DFT results

Q: What does DFT-r2SCAN give for antiferroelectric KCN?
A: The computed minimum direct energy gap is 5.923 eV.

Q: What does DFT-HSE06 give for NaInHfF$_{6}$ in P312, no. 149 (+2% (10-10) biaxial strain)?
A: The computed E$_{gap}$ is 5.66 eV.

Q: What does DFT-HSE06 give for Mg$_{2}$YTaO$_{6}$ in R3, no. 146?
A: The V/N is 11.6 A^3/atom.

Q: What does DFT-PBEsol give for K$_{4}$TaNb$_{3}$N$_{8}$ in P-4, no. 81?
A: The V/N is 18.1 A^3/atom.

Q: What does DFT-PBEsol give for Co$_{6}$Fe$_{3}$Al$_{2}$In in Immm, no. 71 (-1.5% strain applied along the [100] axis)?
A: The net magnetic moment μ is 1.25 μB/atom.

Q: What does DD-RSH-CAM give for cubic perovskite TlMnCl$_{3}$ in Pm-3m, no. 221?
A: The computed E$_{gap}$ is 6.66 eV.

Task: estimate the BEEF-vdW result for In$_{5}$AlAs$_{6}$ in Pm, no. 6.
Answer: V/N 29.0 A^3/atom

Q: What does DFT-r2SCAN give for LaYTa$_{2}$O$_{8}$ in C2, no. 5 (-1% (001) biaxial strain) (remark: doubtful)?
A: The average electron effective mass is 1.40 mₑ.

Q: What does DFT-r2SCAN give for Co$_{6}$Al$_{2}$BC in R-3m, no. 166?
A: The computed E$_{gap}$ is 0.00 eV.

Q: What does DFT-HSE06 give for SrAu$_{2}$GeS$_{2}$Se$_{2}$ in P2$_{1}$2$_{1}$2, no. 18 (46% unlike-species pairs, P21212 ordering) (remark: doubtful: the cells may differ in a second way, such as a distortion that only some of them made, so their differences needn't come from the stated change)?
A: The energy relative to the C2 ordering is -21.47 meV per atom.

Task: estimate the DFT-PBEsol result for NbSi7C8 in P3m1.
Answer: reflectivity at 589 nm 29.50 %, n(589 nm) 3.347, extinction coefficient k at 589 nm 0.305, n(193 nm) 3.609 and extinction coefficient k at 193 nm 1.896

Task: estimate the DFT-r2SCAN result for BiTiF$_{6}$ in R-3, no. 148 (under uniaxial strain of +1.5% in the [0001] direction, other dimensions fixed).
Answer: density of electronic states g(E) within roughly 0.2 eV on either side of the Fermi level 0.656 states/eV per atom, spin polarisation near the Fermi level 100 %, highest spin magnetic moment among all atomic sites 0.899 μB, elastic strain energy 0.122 meV per atom and applied uniaxial stress (σ > 0 for tension) 0.846 GPa

Q: What does HSEsol give for MgCd$_{3}$SeTe$_{3}$ in P3m1, no. 156 (-1.2% (0001) biaxial strain)?
A: The computed E$_{gap}$ is 1.27 eV.

Q: What does TPSS give for BaPbHgO$_{2}$I$_{2}$ in Cm, no. 8?
A: The computed E$_{gap}$ is 2.53 eV.

Q: What does r²SCAN+D3(BJ) give for Kr in P6$_{3}$/mmc, no. 194 (remark: without LO-TO splitting)?
A: The top zone-centre optical mode is 50 1/cm.

Q: What does DFT-HSE06 give for WVTe4 in Cm (remark: doubtful: it includes the strain energy of another functional's geometry)?
A: The enthalpy of formation is -0.25 eV/atom.